Within r²SCAN with a full core hole, an O atom (neighbours Ga at 1.85 Å (which has 4 O), Ga at 1.88 Å (3 O), Zn at 2.18 Å (5 O); 2.71 Å from the defect) at an O vacancy (charge 0; the missing O was bonded to 3 Ga; nearest metals Ga at 1.5 Å, Ga at 1.9 Å, Ga at 2.5 Å, Ga at 3.1 Å and Ga at 3.5 Å) in amorphous gallium-zinc oxide (5:1 Ga:Zn) (broadening of 1 eV, energy axis shifted so the ZnO peak matches experiment) (remark: not checked against measurements; a learned potential made the glass) is found to have a peak cross-section of the O K-edge absorption (1st of 2 peaks) of 0.93 Mb and a peak cross-section of the O K-edge absorption (2nd of 2 peaks) of 1.06 Mb.
Within r²SCAN with a full core hole, an O atom (neighbours Ga at 1.77 Å (which has 4 O), Ga at 1.79 Å (4 O); 2.46 Å from the defect) at an O vacancy (charge 0; the missing O was bonded to 1 In, 2 Ga and 1 Zn; nearest metals Ga at 1.6 Å, In at 2.1 Å, Ga at 2.2 Å, Zn at 2.5 Å and Ga at 2.9 Å) in InGaZnO4 in a low-density amorphous state at 4.75 g/cm³ (broadening of 1 eV, energy axis shifted so the ZnO peak matches experiment) (remark: not checked against measurements; a learned potential made the glass) is found to have a peak cross-section of the O K-edge absorption (1st of 5 peaks) of 0.89 Mb, a peak cross-section of the O K-edge absorption (2nd of 5 peaks) of 0.66 Mb, a peak cross-section of the O K-edge absorption (3rd of 5 peaks) of 0.80 Mb, a peak cross-section of the O K-edge absorption (4th of 5 peaks) of 0.42 Mb and a peak cross-section of the O K-edge absorption (5th of 5 peaks) of 0.40 Mb.
An O atom (neighbours Ga at 1.82 Å (which has 4 O), Ga at 1.85 Å (5 O), In at 2.22 Å (6 O)) in amorphous In-Ga-Zn oxide (In:Ga:Zn = 2:3:1) (defect-free, quenched sample 3, 1 eV broadening, energy scale calibrated to ZnO's measured peak) was studied in r²SCAN with half a core hole (remark: not checked against measurements; a learned potential made the glass), where its peak cross-section of the O K-edge absorption (the only peak) equals 1.16 Mb.
An O atom (neighbours Ga at 1.81 Å (which has 4 O), Zn at 1.85 Å (4 O), Zn at 1.91 Å (4 O)) in amorphous gallium-zinc oxide (1:1 Ga:Zn) (defect-free, melt-quenched sample 8, broadened by 1 eV, energy scale aligned to the experimental peak of ZnO) was studied in r²SCAN with half a core hole (remark: not checked against measurements; a learned potential made the glass), where its peak cross-section of the O K-edge absorption (1st of 3 peaks) equals 1.14 Mb, its peak cross-section of the O K-edge absorption (2nd of 3 peaks) equals 0.77 Mb and its peak cross-section of the O K-edge absorption (3rd of 3 peaks) equals 0.62 Mb.
An O atom (neighbours Ga at 1.84 Å (which has 4 O), Ga at 1.86 Å (4 O), Zn at 2.01 Å (4 O); 2.18 Å from the defect) at an O vacancy (charge +2; the missing O was bonded to 2 Ga and 1 Zn; nearest metals Ga at 2.0 Å, Ga at 2.3 Å, Ga at 2.6 Å, Zn at 2.7 Å and In at 3.4 Å) in amorphous In-Ga-Zn-O (In:Ga:Zn = 1:4:1) (broadening of 1 eV, energy axis shifted so the ZnO peak matches experiment) was studied in r²SCAN with a full core hole (remark: not checked against measurements; a learned potential made the glass; includes a lasting rearrangement of the glass), where its peak cross-section of the O K-edge absorption (1st of 2 peaks) equals 1.20 Mb and its peak cross-section of the O K-edge absorption (2nd of 2 peaks) equals 0.96 Mb.
Within r²SCAN with half a core hole, an O atom (neighbours Zn at 1.92 Å (which has 4 O), In at 2.03 Å (5 O), In at 2.08 Å (6 O)) in amorphous indium-zinc oxide (1:2 In:Zn) (defect-free, melt-quenched sample 2, broadened by 1 eV, energy scale aligned to the experimental peak of ZnO) (remark: not checked against measurements; a learned potential made the glass) is found to have a peak cross-section of the O K-edge absorption (1st of 3 peaks) of 0.85 Mb, a peak cross-section of the O K-edge absorption (2nd of 3 peaks) of 0.93 Mb and a peak cross-section of the O K-edge absorption (3rd of 3 peaks) of 0.68 Mb.
An O atom (neighbours Ga at 1.81 Å (which has 4 O), In at 2.09 Å (5 O), In at 2.13 Å (6 O)) in amorphous indium-gallium oxide (3:1 In:Ga) (defect-free, melt-quenched sample 5, broadened by 1 eV, energy scale aligned to the experimental peak of ZnO) was studied in r²SCAN with a full core hole (remark: not checked against measurements; a learned potential made the glass), where its peak cross-section of the O K-edge absorption (1st of 3 peaks) equals 0.90 Mb, its peak cross-section of the O K-edge absorption (2nd of 3 peaks) equals 1.08 Mb and its peak cross-section of the O K-edge absorption (3rd of 3 peaks) equals 0.58 Mb.
An O atom (neighbours Ga at 1.95 Å (which has 4 O), Zn at 2.07 Å (3 O), Zn at 2.09 Å (5 O), In at 2.11 Å (4 O); 2.42 Å from the defect) at an O vacancy (charge 0; the missing O was bonded to 1 In, 1 Ga and 1 Zn; nearest metals Ga at 1.6 Å, Zn at 1.8 Å, In at 2.5 Å, Zn at 3.2 Å and Ga at 3.3 Å) in amorphous In-Ga-Zn-O (In:Ga:Zn = 1:2:1) (broadening of 1 eV, energy axis shifted so the ZnO peak matches experiment) was studied in LAK with a full core hole on r²SCAN geometries (remark: not checked against measurements; a learned potential made the glass), where its peak cross-section of the O K-edge absorption (1st of 3 peaks) equals 0.36 Mb, its peak cross-section of the O K-edge absorption (2nd of 3 peaks) equals 1.43 Mb and its peak cross-section of the O K-edge absorption (3rd of 3 peaks) equals 0.51 Mb.